{"compound": "Li5Pt", "space_group": "P-62m, No. 189", "method": "vdW-DF3-opt2", "formation energy from the elements [eV/atom]": -0.28}
{"compound": "ScTiPd2", "space_group": "P4/mmm, No. 123", "method": "PET-OMat-S (machine-learned potential)", "isotropic shear modulus μ (Hill approximation) [GPa]": 30.93, "E_VRH [GPa]": 85.50, "elastic constant C11 [GPa]": 144.0, "elastic constant C12 [GPa]": 110.5, "elastic constant C13 [GPa]": 108.5, "elastic constant C33 [GPa]": 144.6}
{"compound": "ordered TiPTe0.5Se0.5", "space_group": "Imm2, No. 44", "system": "lattice parameters set to Zr2P2TeSe values", "method": "r²SCAN", "average nearest-neighbor distance ⟨dNN⟩ [angstrom]": 2.553, "average nearest-neighbor distance at the 9-coordinate Ti site [angstrom]": 2.799}
{"compound": "zinc-blende GaN", "space_group": "F-43m", "system": "+3% biaxial strain in the (110) plane", "method": "PET-OMat-S (machine-learned potential)", "Tr(κL)/3 at 300 K [W m-1 K-1]": 116.9, "orientation-averaged phonon thermal conductivity at 300 K for isotopically pure material [W m-1 K-1]": 149.9, "measured": "unstrained GaN (P63mc): thermal conductivity 220 W/(m K)"}